Calculated properties

crystal  space group  system  theory  result
HgCdO2  No. 12  temperature: 300  HSE06  c-axis lattice thermal conductivity at 300 K from the Boltzmann transport equation with HSE06 12.43 W/m-K
ferrocolumbite (FeNb2O6)  -  -  HSE06, on the structure from r2SCAN+U, of the electrons alone, at long wavelengths  HSE06 refractive index 2.378; Δn (HSE06) 0.466
barite (BaSO4)  -  (210)-oriented surface  r2SCAN+rVV10  γ_surf 0.54 J/m2
spinel Na2WO4 (310)  -  -  r²SCAN  γ_surf 0.60 J/m2
CdGaAsS  R3m  -  HSE06, on the structure from r2SCAN+rVV10, of the electrons alone, at long wavelengths  Δn (HSE06) 0.122; HSE06 refractive index 2.787
rock-salt MgSe  Fm-3m  -  r²SCAN  largest principal value of the r2SCAN BTE lattice thermal conductivity tensor at 300 K 10.79 W/m-K
AgZnGaTe3  No. 8  -  HSEsol  calculated direct band gap 0.93 eV; D_calc 5.95 g/cm³; formation energy with respect to competing phases 17 meV/atom
Ti3CrAl2  No. 65  -  r²SCAN  compression modulus 139 GPa
ScTa(PO4)2(SO4)  No. 9  -  r2SCAN with independent particles and HSE06's gap, where absorption reaches 1 per μm  E(α = 1 μm⁻¹) 5.21 eV
Ti6Ga4N  No. 20  -  r²SCAN  compression modulus 132 GPa
Ca2BiF  P21/c  -  HSE06  calculated direct band gap 1.56 eV
Sr2AgAl3  Cm  -  r²SCAN  bulk resistivity at room temperature 48.8 uOhm cm